Computed values

1. p(2×2)-O on Ru(0001) at a quarter monolayer in hcp hollows, band of the Mo-O stretch of O bonded to Mo and Ru (one mode per cell) at the reacting site after the step MoO2Cl2 → MoO2Cl* + Cl*, 1.0 nm² cell: r2SCAN+rVV10 (remark: such values missed their lab check in r2SCAN+rVV10; the product may have lower forms) harmonic wavenumber 802 cm-1
2. bare m-HfO2(-111), gain peak (mostly the antisymmetric deformation of CH3 bonded to N; the higher in wavenumber of 2 such) in the infrared difference spectrum (after less before, reacting groups only, field normal to the surface, 20 cm-1 line width) of the step SiMe2(NMe2)2 → SiMe2(NMe2)* + NMe2*, 1.3 nm² cell: r2SCAN+rVV10 (remark: such values missed their lab check in r2SCAN+rVV10; the product may have lower forms) harmonic wavenumber 1499 cm-1
3. amorphous InGaZnO4 with 6.9 OH per nm², band of the O-H stretch of hydrogen-bonded OH bonded to Ga and In (one mode per cell) at the reacting site before the step O-H* + HfCl4 → O-HfCl3* + HCl, 1.2 nm² cell: r2SCAN+rVV10 (remark: such values missed their lab check in r2SCAN+rVV10; one small patch, and a learned potential made the glass) harmonic wavenumber 3369 cm-1, harmonic freq. (deuterated, H → D) 2458 cm-1
4. pristine Ir(111), band of the antisymmetric deformation of CH3 bonded to Si (6 modes per cell) at the reacting site before the step SiMe3* → SiMe2* + Me* (earlier: SiMe3(NMe2) dissociates at its bond to NMe2), 1.0 nm² cell: rev-vdW-DF2 (remark: such values missed their lab check in r2SCAN+rVV10) intensity-weighted average harmonic wavenumber 1392 cm-1
5. otherwise H-covered Si(110), band of the bend of SiH bonded to Ge and two Si (2 modes per cell) beside the reacting site before the step AsH3(g) → AsH2* + H* (at two bonded surface atoms (bare Ge and bare Ge)), 1.3 nm² cell: rev-vdW-DF2 intensity-weighted average harmonic wavenumber 590 cm-1
6. hydroxylated (101) face of α-cristobalite SiO2 with 4.9 OH nm⁻² present as single silanols, band of the bend of OH bonded to Si (mixed with the Si-O stretch of OH bonded to Si; motion of the slab's own bonds; the higher in wavenumber of 2 such; 2 modes per cell) at the reacting site before the step Al-O-H* + HfCl4 → Al-O-HfCl3* + HCl (earlier: AlMe3 monomer binds at O-H and loses Me as CH4, then H2O replaces the grafted group's Me with OH, releasing CH4 (twice)), 1.6 nm² cell: PBEsol (remark: such values missed their lab check in r2SCAN+rVV10) intensity-weighted average harmonic wavenumber 973 cm-1
7. β-Si3N4(0001) surface terminated with 6.0 NH2 and 6.0 NH per nm², band of the rock of NH2 bonded to two Si (one mode per cell) at the reacting site after the step N-MoF5* + NH3 → N-MoF4(NH2)* + HF (earlier: MoF6 binds at N-H and loses F as HF; one surface proton had also moved), 1.5 nm² cell: r2SCAN+rVV10 (remark: such values missed their lab check in r2SCAN+rVV10; the product may have lower forms; less sure, as it couples to atoms that were held) harmonic wavenumber 750 cm-1
8. hydroxylated α-Al2O3(0001) surface with 15.3 bridging OH groups per nm², band of the O-H stretch of weakly hydrogen-bonded OH bonded to two Al (the higher in wavenumber of 2 such; one mode per cell) at the reacting site before the step O-SiMe3* + ZnEt2 → O-ZnEt* + SiMe3Et (earlier: SiMe3(NMe2) binds at O-H and loses NMe2 as HNMe2), 1.4 nm² cell: r2SCAN+rVV10 (remark: such values missed their lab check in r2SCAN+rVV10) harmonic wavenumber 3890 cm-1, harmonic freq. (deuterated, H → D) 2831 cm-1
9. 3C-carborundum (F-43m, #216), B_C-B_Si pair, 3C polytype, charge +1, C3v symmetry, local vibrational mode: the 2nd highest of 2, mostly of atoms other than the defect's B and B, 2-fold degenerate, in a phonon gap: RPBE at r2SCAN's lattice (remark: its lab check passed, but had no case like this; may depend on the cell's size and k-points) harmonic wavenumber 664 cm-1
10. bare buckled-dimer Ge(100)-p(2×2) surface, band of the Mo-O stretch of O bonded to Ge and Mo (one mode per cell) at the reacting site after the step MoO2Cl* → MoO2* + Cl* (earlier: MoO2Cl2 dissociates at its bond to Cl), 1.3 nm² cell: rev-vdW-DF2 (remark: the product may have lower forms) harmonic wavenumber 637 cm-1
11. hexagonal lanthanum(III) oxide (P-3m1, #164), Si_La-H_i pair, charge 0, Cs symmetry, local vibrational mode: the 2nd highest of 7: RPBE at r2SCAN's lattice harmonic mode frequency ω (70-site supercell, Brillouin zone sampled at one point) 881 cm-1
12. gallium(III) nitride (GaN), B_Ga-F_i pair, charge 0, C1 but nearly Cs symmetry, local vibrational mode: the 6th highest of 7, in a phonon gap: r²SCAN (remark: its lab check passed, but had no case like this) harmonic wavenumber 443 cm-1, harmonic local-mode frequency with boron-10 substituted for the defect's boron-11 atom 446 cm-1, harmonic LVM frequency for ¹⁵N instead of ¹⁴N at one nitrogen located 1.63 Å from the defect boron 438 cm-1